At the r2SCAN+rVV10 level, the reaction PH2* + H* → PH* + H2(g) (elimination from an adsorbed fragment; the group's H leaves with the other site's H) at neighbouring atoms of two dimers in one row (Ge-PH2 and Ge-H) on Ge(001)-(2×1) with all other surface sites capped by H (2.56 nm² cell) (remark: the path's product lies well above the lowest) shows a zero-point correction to the reaction energy (to the separated products) of -0.18 eV.